Simulation summary

compound  symmetry  method  remark  net spin moment [Bohr magnetons per atom]
MnCr5O16  P21/c  r2SCAN+U  the magnetic order is undecided  0.05